{"compound": "AlTaO4", "space_group": "Cmc21", "system": "+1.5% biaxial strain in the (001) plane", "method": "DFT-PBE", "theoretical minimum direct energy gap [eV]": 3.044}
{"compound": "Mg3SSe2", "space_group": "P3m1, no. 156", "method": "GW (G₀W₀@PBE)", "theoretical minimum direct energy gap [eV]": 4.234}
{"compound": "ordered Si0.125Ge0.875", "space_group": "P-43m, no. 215", "method": "DFT-PBE", "remark": "doubtful: the gap is so narrow that the bands may be crossed or inverted", "theoretical minimum direct energy gap [eV]": 0.023}
{"compound": "InSc2N3", "space_group": "P-3m1, no. 164", "method": "HSEsol", "theoretical minimum direct energy gap [eV]": 2.144}